First-principles data

a-Ga-Zn-O (cation ratio Ga:Zn = 2:1), Ga atom (bonded to 4 O; 3.51 Å from the defect) at an O vacancy (charge +2; the missing O was bonded to 2 Ga and 1 Zn; nearest metals Zn at 1.9 Å, Ga at 1.9 Å, Ga at 3.0 Å, Zn at 3.3 Å and Ga at 3.5 Å) by r2SCAN (remark: not checked against measurements; a learned potential made the glass; without the cell's charged background, about 0.2 eV higher per unit of positive charge; with the core hole its sign may differ) → initial-state Ga 1s core-level shift (CLS) from the mean Ga binding energy in the defect-free film 0.29 eV, initial-state ΔBE(Ga 1s) vs. the same atom without the defect 0.48 eV
In-Ga-Zn oxide (amorphous, 1:2:1 metal atomic ratio), Ga atom (bonded to 4 O; to 5 O without the defect; 2.38 Å from the defect) at interstitial H (charge +1; as a hydroxyl; nearest metals Zn at 2.4 Å, Ga at 2.4 Å, In at 2.6 Å, In at 2.6 Å and In at 2.7 Å) by r2SCAN (remark: not checked against measurements; a learned potential made the glass; without the cell's charged background, about 0.2 eV higher per unit of positive charge; with the core hole its sign may differ) → initial-state Ga 1s core-level shift (CLS) from the mean Ga binding energy in the defect-free film 0.12 eV, initial-state ΔBE(Ga 1s) vs. the same atom without the defect 0.30 eV